With PBEsol ΔSCF on r2SCAN geometries, we obtain for an aluminum–tin defect pair (Al<sub>Hf</sub>–Sn<sub>Hf</sub>) in baddeleyite-type HfO<sub>2</sub> (charge -3, atom: Sn with 7 O at 2.17 to 2.71 Å, part of the defect) (remark: such values missed their lab check, which had only other elements) a Sn 3d BE shift referenced to the tin-on-hafnium defect with charge 0 of -2.14 eV. With HSE06 ΔSCF on r2SCAN geometries, we obtain for osmium incorporated on the tin sublattice (Os<sub>Sn</sub>) in rutile O<sub>2</sub>Sn (P4<sub>2</sub>/mnm) (charge +2, atom: Sn with 6 O at 2.04 to 2.25 Å, 3.8 Å from the defect) (remark: such values missed their lab check, which had only other elements) a ΔE<sub>B</sub>(Sn 3d) relative to the perfect crystal of 0.77 eV. Calculations on Sn on Si's site next to interstitial F in α-quartz SiO2 (P3221) (charge -1, atom: Sn with 4 O at 1.95 to 1.99 Å and 1 F at 1.99 Å, part of the defect) with r2SCAN ΔSCF (remark: such values missed their lab check, which had only other elements) yield a Sn 3d BE shift referenced to the tin-on-silicon defect with charge 0 of -1.67 eV, an initial-state Sn 3d binding-energy shift with respect to the Sn_Si defect with charge 0 of -1.69 eV and a final-state relaxation contribution to the Sn 3d BE shift (reference: Sn on the Si sublattice at charge 0) of 0.02 eV.